formula, space group, case, method, result
V12IrGa3, "Pmmm, #47", Ir-193 Moessbauer spectrometry, DFT-r2SCAN, iridium quadrupole splitting Δ 0.37 mm/s; electric field gradient (EFG) Vzz at iridium nuclei 2.41 ×10²¹ V/m²; (Vxx − Vyy)/Vzz at the Ir site 0.19
SrMg2AuGe, "I4mm, #107", Au-197 Moessbauer spectrometry, DFT-r2SCAN, gold quadrupole splitting Δ -2.22 mm/s; electric field gradient (EFG) Vzz at gold nuclei -20.9 ×10²¹ V/m²; (Vxx − Vyy)/Vzz at the Au site 0.00
BaAuAl2Si, I4mm, 197Au Mössbauer spectrum, DFT-r2SCAN, gold quadrupole splitting Δ -0.46 mm/s; electric field gradient (EFG) Vzz at gold nuclei -4.29 ×10²¹ V/m²; (Vxx − Vyy)/Vzz at the Au site 0.00
Ca4IrIn, "P-1, #2", Ir-193 Moessbauer spectrometry, DFT-r2SCAN, iridium quadrupole splitting Δ -4.17 mm/s; electric field gradient (EFG) Vzz at iridium nuclei -27.0 ×10²¹ V/m²; (Vxx − Vyy)/Vzz at the Ir site 0.09
CuAuSi2, P2/m, 197Au Mössbauer spectrum, DFT-r2SCAN, gold quadrupole splitting Δ 4.91 mm/s; electric field gradient (EFG) Vzz at gold nuclei 46.2 ×10²¹ V/m²; (Vxx − Vyy)/Vzz at the Au site 0.13
LaAuO2, "R-3m, #166", Au-197 Moessbauer spectrometry, DFT-r2SCAN, gold quadrupole splitting Δ -4.66 mm/s; electric field gradient (EFG) Vzz at gold nuclei -44.0 ×10²¹ V/m²; (Vxx − Vyy)/Vzz at the Au site 0.00
BaZnIrO5, "C2/c, #15", Ir-193 Moessbauer spectrometry, DFT-r2SCAN, iridium quadrupole splitting Δ 2.06 mm/s; electric field gradient (EFG) Vzz at iridium nuclei 11.9 ×10²¹ V/m²; (Vxx − Vyy)/Vzz at the Ir site 0.90
BaAgAuSn2, "I-4m2, #119", Au-197 Moessbauer spectrometry, DFT-r2SCAN, gold quadrupole splitting Δ -0.24 mm/s; electric field gradient (EFG) Vzz at gold nuclei -2.29 ×10²¹ V/m²; (Vxx − Vyy)/Vzz at the Au site 0.00
Ca3Au2Sb2, "C2/m, #12", Au-197 Moessbauer spectrometry, r2SCAN+rVV10, gold quadrupole splitting Δ 3.38 mm/s; electric field gradient (EFG) Vzz at gold nuclei 31.3 ×10²¹ V/m²; (Vxx − Vyy)/Vzz at the Au site 0.32
YAuIn3, "I4mm, #107", Au-197 Moessbauer spectrometry, DFT-r2SCAN, gold quadrupole splitting Δ -0.24 mm/s; electric field gradient (EFG) Vzz at gold nuclei -2.28 ×10²¹ V/m²; (Vxx − Vyy)/Vzz at the Au site 0.00
Sr6Ir(CN2)2N3, P21212, 193Ir Mössbauer spectrum, DFT-r2SCAN, iridium quadrupole splitting Δ -10.19 mm/s; electric field gradient (EFG) Vzz at iridium nuclei -65.9 ×10²¹ V/m²; (Vxx − Vyy)/Vzz at the Ir site 0.12
LiMgIrH6, "P-43m, #215", Ir-193 Moessbauer spectrometry, DFT-r2SCAN, iridium quadrupole splitting Δ -0.18 mm/s; electric field gradient (EFG) Vzz at iridium nuclei -1.20 ×10²¹ V/m²; (Vxx − Vyy)/Vzz at the Ir site 0.00
SrAu2F8, "I-4, #82", Au-197 Moessbauer spectrometry, DFT-r2SCAN, gold quadrupole splitting Δ -1.97 mm/s; electric field gradient (EFG) Vzz at gold nuclei -18.5 ×10²¹ V/m²; (Vxx − Vyy)/Vzz at the Au site 0.20
Y3RhIr2InSn2, "Amm2, #38", Ir-193 Moessbauer spectrometry, DFT-r2SCAN, iridium quadrupole splitting Δ 5.93 mm/s; electric field gradient (EFG) Vzz at iridium nuclei 38.1 ×10²¹ V/m²; (Vxx − Vyy)/Vzz at the Ir site 0.25
MgRuIr2Ga4, "R-3m, #166", Ir-193 Moessbauer spectrometry, DFT-r2SCAN, iridium quadrupole splitting Δ -0.27 mm/s; electric field gradient (EFG) Vzz at iridium nuclei -1.74 ×10²¹ V/m²; (Vxx − Vyy)/Vzz at the Ir site 0.00
K3Ba3IrO8, "R-3m, #166", Ir-193 Moessbauer spectrometry, DFT-r2SCAN, iridium quadrupole splitting Δ 0.29 mm/s; electric field gradient (EFG) Vzz at iridium nuclei 1.90 ×10²¹ V/m²; (Vxx − Vyy)/Vzz at the Ir site 0.00